Simulation summary

amorphous HfO<sub>2</sub> with an areal OH density of 6.7 groups/nm², reaction O-H* + O-HfCl3* → (O)2HfCl2* + HCl (later ligand exchange; following O-H* + HfCl4 → O-HfCl3* + HCl; the grafted Hf is bonded to one O and one OH of the surface), periodic surface cell, 1.19 nm² by r2SCAN+rVV10 (remark: may be largely strain; one patch of a glass that a learned potential made) => Hf-O bond length of the newly formed bond in the product 1.90 Å